We ran rev-vdW-DF2 on a SnSSe (Se-Sn-S from the bottom) on ZrSe2 bilayer sliding from AbC AcB to AbC BaC stacking (stacking listed bottom to top, anions in uppercase, layers strained to a common in-plane lattice constant) (remark: not checked against measurements) and found that its unit cell length a is 3.763 Å, its change in the potential step ΔV = V(vacuum above) − V(vacuum below) is -138.8 mV and its switchable P_2D (half the absolute change in vertical dipole per area) is 0.614 pC/m.
When AbbA–CaaC–AbbA–BccB-stacked 4L GaS (stacking written from the bottom layer up, anion sites capitalized) is calculated with optB86b-vdW (remark: not checked against measurements), the a (fixed at the monolayer value) is 3.592 Å, the electrostatic potential of the top vacuum region relative to the bottom one is -16.0 mV and the OOP 2D polarization (positive when pointing up) is -0.142 pC/m.